When perovskite CaPdH<sub>3</sub> is calculated with PBEsol, fully quasi-harmonic, the mean linear thermal expansion coefficient at 300 K (full QHA, PBEsol) is 11.9 ppm/K.